Within r2SCAN+rVV10, SnTl6Br8 (space group R-3) is found to have a shear modulus of 4 GPa and a Young's modulus of 12 GPa.
Cu3Er3Sb4 (space group I-43d) was studied in r2SCAN, where its shear modulus equals 56 GPa and its Young's modulus equals 138 GPa.
Within r2SCAN, Mn3O6H (space group Cm) is found to have a shear modulus of 70 GPa and a Young's modulus of 183 GPa.
Within r2SCAN+rVV10, HfBa12Na15As16 (space group P1) is found to have a shear modulus of 23 GPa and a Young's modulus of 55 GPa.
Within r2SCAN+rVV10, IrBa2O4 (space group I4/mmm) is found to have a shear modulus of 59 GPa and a Young's modulus of 154 GPa.
Y3Te2 (space group P-3m1) was studied in r2SCAN+rVV10, where its shear modulus equals 25 GPa and its Young's modulus equals 64 GPa.
niobium triselenide (space group P21/m) was studied in r2SCAN+rVV10, where its shear modulus equals 29 GPa and its Young's modulus equals 73 GPa.
Within r2SCAN+rVV10, Pd4Zr3 (space group R-3) is found to have a shear modulus of 33 GPa and a Young's modulus of 92 GPa.
defect chalcopyrite zinc gallium telluride (space group I-4) was studied in r2SCAN, where its shear modulus equals 22 GPa and its Young's modulus equals 55 GPa.
Within r2SCAN, ZnPt6Ta (space group P4/mmm) is found to have a shear modulus of 102 GPa and a Young's modulus of 271 GPa.
Within r2SCAN, CoSn (space group P63/mmc) is found to have a shear modulus of 58 GPa and a Young's modulus of 148 GPa.
Within r2SCAN, In5Y3S12 (space group P21/m) is found to have a shear modulus of 27 GPa and a Young's modulus of 70 GPa.
Within r2SCAN+rVV10, CdBaS2 (space group Pnma) is found to have a shear modulus of 23 GPa and a Young's modulus of 60 GPa.
Within r2SCAN, NiHf6Sb2 (space group P-62m) is found to have a shear modulus of 78 GPa and a Young's modulus of 195 GPa.
Within LDA, Ir3Si2 (space group P-3m1) is found to have a shear modulus of 116 GPa and a Young's modulus of 307 GPa.
Y5Ge3N (space group P63/mcm) was studied in r2SCAN+rVV10, where its shear modulus equals 64 GPa and its Young's modulus equals 156 GPa.